DFT results

formula; space group; case; theory; remark; result; lab value
ordered In₀.₇₅Ga₀.₂₅As; P4̄m2; +1.5% biaxial strain in the (110) plane, other dimensions held; PBEsol; -; "energy difference ΔE with respect to the unstrained lattice 4.616 meV/atom; mean biaxial stress (tension positive) 1.796 GPa"; -
Be₇MgS₅Se₃; P3m1; -; GAM; -; electron effective mass 0.52 m₀; -
TiLaMg₆; P4/mmm; -; PBEsol; not the ground state; "density of states within about 0.2 eV of the Fermi energy 0.687 states/eV per atom; spin polarization P close to the Fermi level 10.97 %; Hill shear modulus 28.40 GPa; aggregate Young's modulus Y (VRH) 69.23 GPa; C11 95.98 GPa; C12 -0.90 GPa"; -
BiScS₃; R3c; +1.6% uniaxial strain along [1-100], other dimensions held; PBEsol; -; "energy difference ΔE with respect to the unstrained lattice 1.888 meV/atom; longitudinal stress in uniaxial tension (+) or compression (−) 1.600 GPa"; -
Cd₄ZnS₂Te₃; R3m; -; LDA; -; formation energy from the elements -0.47 eV atom⁻¹; -
VNbF₆; I4/mmm; -0.5% uniaxial strain along [110]; CHGNet 0.3.0 (machine-learned potential); -; "highest Γ-point phonon frequency of the simulation cell 510.9 1/cm; energy difference ΔE with respect to the unstrained lattice 0.303 meV/atom; longitudinal stress in uniaxial tension (+) or compression (−) -1.163 GPa"; -
In₆As₅N; P31m; -; PBE0; -; calculated Eg (direct) 0.634 eV; -
α-titanium; -; +1% uniaxial strain along [0001]; PBEsol; -; electron-phonon resistivity at 300 K 46.9 uOhm cm; unstrained Ti (P63/mmc): resistivity 42 μΩ cm (bulk)